cubic LiF (Fm-3m, no. 225), +2% biaxial strain in the (111) plane by WC -> strain energy per atom 2.710 meV atom⁻¹, mean in-plane stress σ_∥ (positive = tensile) 3.092 GPa
δ-LiAlO₂ by DFT-PBEsol -> K_0 161 GPa
rhombohedral Y₂C (R-3m, no. 166), +3% uniaxial strain along [0001] by DFT-PBEsol -> in-plane ρλ product 14.11 10⁻¹⁶ Ω m², product of resistivity and electron mean free path along the c direction 38.81 10⁻¹⁶ Ω m², strain energy per atom 5.582 meV atom⁻¹, stress along the uniaxial loading direction (positive for tension) 2.605 GPa
tetragonal SnZnSe₂ (P-4m2, no. 115) by DFT (LDA) -> atomic volume 27.7 Å^3/atom
L12 AgAu3 (Pm-3m) by PET-OMAD-S (machine-learned potential) -> K_0 145 GPa
Ru2GeTi (P4/mmm) by DFT-PBEsol -> resistivity ρ at 300 K 26.4 μΩ-cm
trigonal ScGaN₂ (P3m1, no. 156) by PET-OMat-S (machine-learned potential) -> atomic volume 13.2 Å^3/atom
cubic Zn₃CdSe₄ (P-43m, no. 215) by DFT (LDA) -> atomic volume 22.9 Å^3/atom